First-principles data

formula & symmetry & system & theory & work function [eV] \\
\hline
Fe$_7$Co$_4$Ga(1 2 2) slab & #2 & - & DFT (r2SCAN) & 4.83 \\
LaCu$_2$Ga$_5$(1 0 1) slab & #71 & - & DFT (r2SCAN) & 3.66 \\
HfMoN$_2$(1 0 3) slab & #62 & - & DFT (r2SCAN) & 3.84 \\
NiAs-type ScTe & P63/mmc & (10-10) surface & r2SCAN+rVV10 & 3.77 \\
Hf$_6$CN$_2$(2$\bar{1}$$\bar{1}$2) slab & #162 & - & DFT (r2SCAN) & 3.16 \\
PrGaTe$_2$(1 3 1) slab & #63 & - & r2SCAN+rVV10 & 3.46 \\
HfFe$_2$Si$_2$(1 0 0) slab & #57 & - & DFT (r2SCAN) & 5.17 \\
Rh$_7$Ir$_2$(2$\bar{1}$$\bar{1}$1) slab & #162 & - & r2SCAN+rVV10 & 5.34 \\
Ir3Si & I4/mcm & (101) surface & DFT (r2SCAN) & 5.09 \\
ScCoNiSi$_3$(1 1 6) slab & #139 & NSP calculation & DFT (r2SCAN) & 4.59 \\
Ti$_2$Si$_3$(1 0 1) slab & #69 & - & DFT (r2SCAN) & 4.60 \\
layered perovskite Sr$_2$RuO$_4$(0 0 1) slab & #139 & - & DFT (r2SCAN) & 2.39 \\
C14 MgIr$_2$(10$\bar{1}$2) slab & - & - & DFT (PBEsol) & 4.58 \\
ThCo$_2$Ni$_3$(0 4 1) slab & #65 & - & DFT (r2SCAN) & 3.95 \\
AlB2-type YB2 & P6/mmm & (21-31) surface & DFT (r2SCAN) & 2.92 \\
SrAg4Ge2 & Cmmm & (150) surface & DFT (r2SCAN) & 3.80 \\